When Mn3NaI8 (R-3m, no. 166) is calculated with r²SCAN+rVV10, the volumetric mass density is 4.93 g cm⁻³, the signed distance to the hull of all other phases (positive above) is 38 meV/atom, the cohesion energy is 2.73 eV atom⁻¹ and the N(EF) is 0.72 per eV per atom.
When CaAg2C2O6 (R-3, no. 148) is calculated with optB86b-vdW, the volumetric mass density is 4.54 g cm⁻³ and the signed distance to the hull of all other phases (positive above) is 36 meV/atom.
When Ti2VP3O12 (Cmcm, no. 63) is calculated with r²SCAN+U, the volumetric mass density is 3.59 g cm⁻³ and the signed distance to the hull of all other phases (positive above) is -1 meV/atom.
When SnBi2Te4 (R-3m, no. 166) is calculated with r²SCAN+rVV10, the volumetric mass density is 7.30 g cm⁻³, the signed distance to the hull of all other phases (positive above) is -4 meV/atom and the cohesion energy is 2.91 eV atom⁻¹. Experimentally, it has a density of 7.49 g/cm³ (trigonal, calculated from lattice parameters).
When Mo2Si4O23P4 (P-1, no. 2) is calculated with r²SCAN+U, the volumetric mass density is 2.89 g cm⁻³ and the signed distance to the hull of all other phases (positive above) is 7 meV/atom.
We ran r2SCAN on Ti2ScN2 (R-3m, no. 166) and found that its volumetric mass density is 4.68 g cm⁻³, its signed distance to the hull of all other phases (positive above) is 48 meV/atom, its cohesion energy is 6.29 eV atom⁻¹ and its N(EF) is 0.55 per eV per atom.
When HgBiCs2I6 (Fm-3m, no. 225) is calculated with r²SCAN+rVV10, the volumetric mass density is 5.23 g cm⁻³, the signed distance to the hull of all other phases (positive above) is 60 meV/atom, the cohesion energy is 2.31 eV atom⁻¹ and the N(EF) is 0.20 per eV per atom.
When Sn2Co21B6 (Fm-3m, no. 225) is calculated with r2SCAN, the volumetric mass density is 8.80 g cm⁻³, the signed distance to the hull of all other phases (positive above) is 39 meV/atom, the cohesion energy is 5.01 eV atom⁻¹ and the N(EF) is 0.93 per eV per atom.